DFT results

With HSE06, we obtain for Al on La's site in hexagonal La2O3 (space group P-3m1) (charge +1, spin 1/2, about Cs symmetry, nucleus: La with 7 O at 2.32 to 2.67 Å, 2.67 Å from the atom with the most spin) (remark: the isotropic part lacks core polarization) an A_iso(¹³⁹La) of 1.77 MHz and a ¹³⁹La dipolar hyperfine term A_dip (A∥ = A_iso + 2A_dip) of 27.7 MHz.
Calculations on lanthanum replacing hafnium in baddeleyite-type HfO₂ (charge 0, spin 1/2, about C1 symmetry, nucleus: La with 7 O at 2.24 to 2.44 Å, part of the defect, 2.36 Å from the atom with the most spin) with r2SCAN on HSE06 geometries (remark: the isotropic part lacks core polarization) yield an A_iso(¹³⁹La) of 144 MHz and a ¹³⁹La dipolar hyperfine term A_dip (A∥ = A_iso + 2A_dip) of 45.0 MHz.
Calculations on La on Hf's site in HfZrO4 (space group Pc) (polar orthorhombic phase, Hf and Zr in alternate (001) planes, charge 0, spin 1/2, about C1 symmetry, nucleus: La with 8 O at 2.22 to 3.03 Å, part of the defect, 4.7 Å from the atom with the most spin) with HSE06 (remark: a lower, rearranged state exists; the defect's images may have set the spin's place; the isotropic part lacks core polarization) yield an A_iso(¹³⁹La) of 36.5 MHz and a ¹³⁹La dipolar hyperfine term A_dip (A∥ = A_iso + 2A_dip) of 18.5 MHz.
Calculations on lanthanum replacing aluminum in alpha-Al₂O₃ (space group No. 167) (charge +1, spin 1/2, about C1 symmetry, nucleus: La with 10 O at 2.14 to 3.05 Å, part of the defect, 4.12 Å from the atom with the most spin) with PBEsol on HSE06 geometries (remark: the isotropic part lacks core polarization) yield an A_iso(¹³⁹La) of -16.4 MHz and a ¹³⁹La dipolar hyperfine term A_dip (A∥ = A_iso + 2A_dip) of 71.0 MHz.
Calculations on lanthanum replacing zirconium in monoclinic ZrO₂ (space group No. 14) (charge +2, spin 3/2, about C1 symmetry, nucleus: La with 7 O at 2.35 to 2.42 Å, part of the defect, 4.33 Å from the atom with the most spin) with DD-PBE0 on HSE06 geometries (remark: a lower, rearranged state exists; the isotropic part lacks core polarization) yield an A_iso(¹³⁹La) of 63.6 MHz and a ¹³⁹La dipolar hyperfine term A_dip (A∥ = A_iso + 2A_dip) of -9.36 MHz.